optB88-vdW on rev-vdW-DF2 geometries run on clean iridium (111) surface, ordered monolayer of the alcohol C4H10O (R-OH → RO* + ½ H2, R = butyl) (remark: this kind of calculation missed its lab check) finished: surface coverage that minimizes the energy per molecule (out of 3.93, 4.49 and 5.24) = 5.24 molecules/nm²
r²SCAN+rVV10 run on hydroxylated m-ZrO2(-111) at a bridging OH coverage of 4.5 nm⁻², surface O atom (bonded to 3 Zr, and to Zn of the adsorbate; 1.2 Å below the adsorbate-free surface's top heavy atom) beside intact adsorbed ZnEt2, coverage = 0.75/nm2 (remark: a bond of the surface opens) finished: distance from O to its nearest bonded Zr neighbour = 2.13 Å, max. O-Zr bond distance = 2.24 Å, oxygen–zinc bond distance to the adsorbate = 2.07 Å
HISS run on O_i point defect near the interface of a-HfO2 on a-InGaZn4O7, interface 2, 0.1 Å deep in a-InGaZn4O7, charge +2 bonded to 2 O, charge -2 bonded to 1 Ga + 1 Hf + 1 Zn (remark: one site in one model; not converged with the cell's size; the same calculation in HSE06 missed its lab check) finished: effective U for charge state -1 = -1.30 eV
HSE06 on r²SCAN geometries run on amorphous InGaZnO_x (In/Ga/Zn molar ratio 3/1/2), In atom (bonded to 6 O; 3.87 Å from the defect) at an O vacancy holding one H (charge -1; as H on metal; the missing O was bonded to 1 In and 2 Zn; nearest metals Zn at 1.8 Å, In at 1.9 Å, Zn at 1.9 Å, In at 3.1 Å and Ga at 3.5 Å) (remark: such values missed their lab check, which had only other elements; a learned potential made the glass; it may ionize in a larger cell; metals trap two of the electrons, and in HSE06 such forms are almost never as stable as charge +1) finished: ¹¹⁵In nuclear quadrupole coupling constant (C_Q) = -114 MHz
r2SCAN run on baddeleyite-type hafnium dioxide, tungsten on the hafnium site neighboring silicon on the hafnium site, μ_tot(q = 0) = 2 μB, μ_tot(q = -1) = 1 μB, q = -1 in a metastable atomic configuration (remark: this method missed its lab check) finished: ε(0/-) − Ev = 4.23 eV, Ec − ε(0/-) = 0.36 eV
r2SCAN run on amorphous In-Ga oxide (In:Ga = 1:5), O atom (bonded to 3 Ga; 3.01 Å from the defect) at an O vacancy holding one H (charge -1; as H on metal; the missing O was bonded to 4 Ga; nearest metals Ga at 1.4 Å, Ga at 1.8 Å, Ga at 2.3 Å, Ga at 2.5 Å and Ga at 3.3 Å) (remark: such values missed their lab check; a learned potential made the glass; it may ionize in a larger cell; metals trap two of the electrons, and in HSE06 such forms are almost never as stable as charge +1) finished: oxygen-17 quadrupolar coupling C_Q = 4.95 MHz, asymmetry parameter of the nuclear quadrupole interaction = 0.50
r²SCAN+rVV10 run on SiO2(101) (α-cristobalite, 4.9 single silanols/nm²), band of the antisymmetric Mo-Cl stretch of Cl bonded to Mo (one mode per cell) at the reacting site before the step O-MoCl4* + BEt3 → O-MoEtCl3* + BEt2Cl (earlier: MoCl5 binds at O-H and loses Cl as HCl), cell covering 1.6 square nanometres (remark: not checked against measurements; less sure, as it couples to atoms that were held) finished: absolute IR intensity A per cell (E-field perpendicular to the surface) = 3.2 km/mol
r²SCAN+rVV10 run on Ga(CH3)3/GaSb(110) (clean surface), molecular adsorption, coverage 0.63 nm⁻² (remark: at best metastable, as a reacted form is lower in r2SCAN+rVV10) finished: deformation energy of the surface = 0.16 eV, adsorbate strain energy (distortion/interaction analysis) = 0.44 eV, interaction term of the adsorption energy, with adsorbate and surface in their deformed geometries = -1.48 eV, adsorption energy contribution from nonlocal vdW correlation = -0.35 eV
PBE0-D3(BJ) on r²SCAN+rVV10 geometries run on Si40O70 model of amorphous SiOₓ with x = 1.75, reaction Si-O + HCl → Si-Cl + H-O of one molecule with one Si-O bond, at one 1.64 Å bond picked for a low product, with the attacked Si bonded to 3 O and 1 Si, and the leaving O to 2 Si at an angle of 139° to the bond (remark: the glass is a bond-switching model) finished: calculated electronic gap of the cell at k = 0 before the gas molecule enters = 6.37 eV, calculated cell bandgap at the Γ point with the molecule adjacent, prior to reaction = 6.37 eV, calculated transition-state band gap at Γ = 6.40 eV, calculated Γ-point electronic gap of the cell in the reaction's final state = 6.47 eV
r²SCAN with half a core hole run on underdense amorphous InGaZnO4 of density 5.53 g/cm³, O atom (neighbours Ga at 1.84 Å (which has 4 O), Zn at 2.05 Å (4 O), Zn at 2.14 Å (4 O), Zn at 2.21 Å (5 O)), undefected host, quenched structure no. 5, broadening width 1 eV, energies corrected to reproduce the experimental peak in ZnO (remark: not checked against measurements; a learned potential made the glass) finished: X-ray absorption cross-section σ at O K-edge peak 1 of 3 = 1.04 Mb, O K-edge XAS intensity at the top of peak 2 of 3 (as a cross section) = 0.98 Mb, maximum cross-section of the 3rd of 3 peaks in the O K-edge absorption spectrum = 0.88 Mb
ωB97M-V/C-PCM//B3LYP-D4 run on the aqueous cleavage of the Hf-N bond of Hf(OH)3-NHHf(OH)3 (a cluster model of the oxidised surface of a nitride of Hf) by HF with H3O⁺, 3 further explicit waters, etchant at 1 mol/L, its parts already together, a path on which the metal first binds the new group (remark: this method missed its lab check; the metal has fewer neighbors than in many solids, so may react far more easily than its film; the metal may hold too few waters; ωB97M-V's barriers on metals are below measured ones; forms with a further bridge, which can be much lower, were left out) finished: largest free energy barrier at 25 °C measured from the reactants or any preceding minimum = 64.3 kJ/mol, base-10 logarithm of the per-bond Eyring rate in s⁻¹ at 25 °C and a pre-associated etchant concentration of 1 mol L⁻¹ = 1.5
PBEsol on rescaled r²SCAN geometries run on cobalt disilicide (CoSi2) [Fm-3m, #225], interstitial oxygen, p(O2) = 1 bar, compound formation neglected (remark: not checked against measurements; beyond the dilute limit, so only a formal value) finished: log10 of the oxygen solubility (atoms per host atom) at 100 °C = 9.8, log10 of the oxygen solubility (atoms per host atom) at 400 °C = 3.9, log10 of the oxygen solubility (atoms per host atom) at 800 °C = 1.3
HSE06-D3(BJ)//r²SCAN+rVV10 run on H-terminated Si(100)-(2×1) with one H per dimer atom, reaction Si-H* + AlMe3 → Si-Me* + AlHMe2 (ligand's swap with surface hydrogen), calculated in a cell of 1.18 square nanometers (remark: its k-points omit Γ, so the gap may be too wide) finished: calculated E_gap (thin slab, incl. surface states, before reaction) = 2.12 eV, slab HOMO energy vs. vacuum before reaction = -5.50 eV, lowest unoccupied energy level of the starting slab with respect to vacuum = -3.38 eV, calculated E_LUMO − E_HOMO of the thin slab in the TS configuration (surface states counted) = 2.09 eV, calculated final-state band gap Eg of the thin slab (with surface states, without any gas-phase product) = 2.11 eV, top of the slab's occupied states referenced to vacuum after the step once any gaseous product has left = -5.34 eV
binary-encounter-Bethe (BEB) theory on G0W0 levels//ωB97X-D3(BJ) run on gaseous GeClBr2, name: dibromochlorogermyl radical (remark: not checked against measurements) finished: total ionization cross section at an incident electron energy of 10 eV = 0.0578 Å², total ionization cross section at an incident electron energy of 12 eV = 0.590 Å², total ionization cross section at an incident electron energy of 15 eV = 3.09 Å², total ionization cross section at an incident electron energy of 20 eV = 7.06 Å², total ionization cross section at an incident electron energy of 30 eV = 11.9 Å², total ionization cross section at an incident electron energy of 50 eV = 15.0 Å²
r²SCAN+rVV10 on rev-vdW-DF2 geometries run on clean nickel (111) surface, ordered monolayer of the phosphonic acid C6H7O3P (R-PO(OH)2 → RPO3* + H2, R = phenyl) (remark: not checked against measurements; a small difference, which magnifies errors) finished: differential reaction energy per molecule from 3.21 to 3.85 molecules/nm² (negative = favorable) = -2.2 eV, differential reaction energy per molecule from 3.85 to 4.81 molecules/nm² (negative = favorable) = -1.6 eV
LAK on r²SCAN geometries run on amorphous In-Ga-Zn oxide (In:Ga:Zn = 3:2:1), O atom (bonded to 3 In and 2 Zn; 2.32 Å from the defect) at an O vacancy (charge 0; the missing O was bonded to 2 In, 1 Ga and 1 Zn; nearest metals In at 1.7 Å, Ga at 1.8 Å, Zn at 2.2 Å, In at 2.4 Å and In at 3.4 Å) (remark: such values missed their lab check; a learned potential made the glass; the sign means little, as η is near 1) finished: oxygen-17 quadrupolar coupling C_Q = -1.56 MHz
RPBE on r²SCAN geometries run on molybdenum hemicarbide (Mo2C) [Pbcn, #60], Sn dissolved, chemical-potential range limited by precipitation of the pure elements or by vacancies forming spontaneously, without other compounds as competing phases (remark: not checked against measurements) finished: activation energy for interstitial diffusion at equilibrium under Mo-rich conditions, referenced to the most stable site = 5.12 eV, activation energy for interstitial diffusion at equilibrium under C-rich conditions, referenced to the most stable site = 5.39 eV
HSE06 run on rhombohedral YOF [R-3m], As on O's site, with the pure elements as reservoirs (remark: not checked against measurements) finished: defect formation energy E^f for a mid-gap Fermi level = 9.35 eV, thermodynamically stable charge state at EF = E_VBM + Eg/2 = 1 e, formation energy in the +5 charge state with the Fermi level at the valence band maximum = -5.56 eV, formation energy in the +3 charge state with the Fermi level at the valence band maximum = -0.18 eV, formation energy in the +1 charge state with the Fermi level at the valence band maximum = 6.03 eV, formation energy in the 0 charge state with the Fermi level at the valence band maximum = 9.36 eV
r²SCAN+rVV10//rev-vdW-DF2 run on CCF3 on Rh(100) (remark: the same calculation in rev-vdW-DF2 missed its lab check) finished: ΔE_form with CH4, HF and H2 gases as the energy reference = 2.68 eV
r²SCAN+rVV10 run on SiMe4 adsorbed on bare In0.5Ga0.5As(110), molecular adsorption, coverage 0.69 nm⁻² (remark: the alloy is an ordered stand-in) finished: shortest adsorbate-surface H(ads)···In(surf) contact (non-bonded) = 2.68 Å, largest Δd(Si-C) on adsorption = 0.014 Å
HSE06 on r²SCAN geometries run on InSb (F-43m) with S on 3.12% of the Sb sites (4.5×10²⁰ cm⁻³), periodic array of neutral dopants, at the undoped r2SCAN+rVV10 lattice, no spin-orbit coupling (remark: this method missed its lab check) finished: calculated doped-minus-undoped band gap difference using the host-like band edges = -0.172 eV
B3LYP-D4/C-PCM run on second intermediate in the aqueous cleavage of the Ti-O bond of Ti(OSiH3)2(OH)-OSiH3 (a cluster model of a silicate of Ti) by HF, 3 further explicit waters, etchant at 1 mol/L, a path on which the metal first binds the new group; at this point: with the bond whole and a new group other than water on the metal finished: Ti–O_LG distance (LG: leaving group) = 2.224 Å, new Ti–F bond length = 1.886 Å, bond angle between the newly attached and departing groups = 80 degrees
r²SCAN-D4//ωB97X-D3(BJ) run on post-reactive complex for SiCl2(CH3)2 + Al(CH3)3 → SiCl(CH3)3 + Al(CH3)2Cl (ligand exchange, gas phase), calculated as a singlet (remark: not checked against measurements) finished: enthalpy at 298 K with respect to the infinitely separated reactants = -121.9 kJ/mol
r²SCAN ΔSCF on r²SCAN+rVV10 geometries run on pristine β-Ga2O3(010), Cl atom (bonded to Ga of the surface) of reacted AlCl3 (split into AlCl2 (on Ga and O) and Cl (on Ga)), coverage = 0.73/nm2 (remark: its lab check passed, but had no case like this; the surface is metastable, as it has a lower form; other products may be lower) finished: BE(Cl 2p3/2) relative to E_vac of the surface prior to adsorption (single-line experimental calibration) = 204.27 eV